- h-TiAl2(010) surface, film 6.0 angstroms in thickness: LDA (remark: doubtful: it includes the strain energy of another functional's geometry) surface formation energy 1.94 J/m2
- Hf1 O8 Ti1 Zr2 (space group I-4, no. 82), neutral Hf_Zr (4-fold site), 24-atom supercell, elemental reference states: GGA-PBE (remark: doubtful: it includes the strain energy of another functional's geometry) E_form 0.02 eV
- S4 V1 Zr1 (space group P-6m2, no. 187), As_S (next to 3 Zr), biaxial ε_∥ = +1% on (0001), doping level 1/16: MACE-MPA-0 (machine-learned potential) (remark: doubtful: it includes the strain energy of another functional's geometry) substitutional energy 1.92 eV
- Hf3 N4 Zr1(100) surface (space group Imm2, no. 44), film 7.8 angstroms in thickness: LDA mean nearest-neighbor separation 2.135 Å, film thickness t from the outermost nuclear positions 6.202 Å, min. internuclear distance 2.044 Å
- NiP3 (space group Im-3), neutral P vacancy, 32-atom cell: LDA average DOS within approximately ±0.4 eV of the Fermi level 0.381 states/eV per atom
- As1 Ga2 In1 Sb2(11-20) surface (space group P3m1, no. 156), film 8.8 angstroms in thickness: GGA-PBE surface formation energy 0.33 J/m2
- MgHg2Zn3O6 (space group C2), (100) surface, 5.1 Å film: GGA-PBE E_vac − E_VBM 5.97 eV
- Cd2 Hg1 S5 Zn2 (space group Cm, no. 8): GGA-PBEsol heat of formation -0.60 eV atom⁻¹
- FeSb3 (iron triantimonide) (space group Im-3, no. 204), Ge_Sb, 1 of 24 replaced: GGA-PBE cell parameter a 9.160 Å, average nearest-neighbor distance at the 2-coordinate dopant site 2.331 Å, relative change in volume per atom -0.641 %
- B2 MnHg, neutral v_Hg, 32-atom supercell: GGA-PBE average DOS within approximately ±0.4 eV of the Fermi level 0.641 states/eV per atom, total spin magnetic moment of the cell 0.001 μB, maximum spin magnetic moment on a single atom 3.903 μB
- Ir1 Si1 Ti1(010) surface (space group Pnma, no. 62), film 7.7 angstroms in thickness: LDA vacuum work function 4.60 eV
- Cl6 Cs1 K5 (space group C2/m, no. 12): PET-OMat-S (machine-learned potential) Hill-averaged shear modulus G_H 8.14 GPa, VRH-averaged elastic modulus E 20.65 GPa, Hill-averaged Poisson ratio 0.268
- Bi3 Sb1 Se3 Te3, free-standing 2D crystal: HSE theoretical electronic band gap 0.86 eV
- BaSi (barium monosilicide) (space group Cmcm, no. 63), (001) facet, film 10.2 angstroms in thickness: GGA-PBEsol mean nearest-neighbor separation 2.864 Å, film thickness t from the outermost nuclear positions 8.832 Å, min. internuclear distance 2.372 Å
- Co2 Fe1 Pt1(110) surface (space group Pmmm, no. 47), film 6.3 angstroms in thickness: r²SCAN vacuum work function 5.07 eV
- fluorite-type PtIn2: GGA-PBE average DOS within approximately ±0.4 eV of the Fermi level 0.432 states/eV per atom
- TiSi (space group Cmmm), (010) surface, 10.3 Å film: MACE-MPA-0 (machine-learned potential) surface formation energy 1.23 J/m2
- Cd1 Pb1 S1 Se1(11-20) surface (space group R3m, no. 160), film 4.2 angstroms in thickness: r²SCAN E_vac − E_VBM 5.51 eV
- HfO2 (hafnia) (space group Pca21, no. 29), (100) facet, film 10.5 angstroms in thickness: GGA-PBE E_vac − E_VBM 7.04 eV
- Cd1 Mg1 O3 Zn1(11-20) surface (space group P3m1, no. 156), film 7.8 angstroms in thickness: r²SCAN (remark: doubtful: it includes the strain energy of another functional's geometry) surface formation energy 1.65 J/m2
- CdZn2Se3 (space group P3m1), neutral Cd-on-Zn antisite (site 4 of 4), 48-atom cell: r²SCAN average outward breathing displacement of the defect's nearest neighbours 0.138 Å, maximum displacement of a host atom from its unrelaxed position 0.148 Å
- TiW (space group Cmmm), (100) surface, 11.0 Å film: EAM (force field) surface formation energy 2.25 J/m2
- theta-Al2Cu (space group I4/mcm), neutral Al vacancy, 24-atom cell: PBE+D3(BJ) average DOS within approximately ±0.4 eV of the Fermi level 0.371 states/eV per atom
- Ge1 S2 Se4 Sn2, neutral v_S (next to 2 Ge and 1 Sn) in a sheet, 27-atom supercell: LDA (remark: doubtful) electron affinity χ 5.27 eV
- NaAlSi (space group P4/nmm), Ga substituting for Si, 1 in 8: PET-OMat-S (machine-learned potential) substitutional energy 0.18 eV
- SrCeO3 (strontium cerate) (space group P3m1, no. 156), (11-20) facet, film 5.7 angstroms in thickness: GGA-PBEsol surface formation energy 0.95 J/m2
- antiperovskite Sc3InN (space group Pm-3m, no. 221): r²SCAN average DOS within approximately ±0.4 eV of the Fermi level 0.441 states/eV per atom
- Rh2Co2NiPtAl6 (space group Imm2): WC total magnetic moment per atom 0.12 Bohr magnetons per atom
- In6 S1 Se5 (space group Cm, no. 8): PBE+D3(BJ) effective mass of electrons 0.20 m_e
- Cu1 O4 Sn3 (space group I4mm, no. 107), free-standing 2D crystal, 2 monolayers: LDA average DOS within approximately ±0.2 eV of the Fermi level 0.299 states/eV per atom, maximum spin magnetic moment on a single atom 0.001 μB
- Si2 Ta1 Ti1 (space group R-3m, no. 166), neutral v_Si, 28-atom supercell, elemental reference states: MACE-MPA-0 (machine-learned potential) E_form 1.65 eV
- Al7P3As4 (space group C2): GGA-PBE volume per atom 22.3 A^3/atom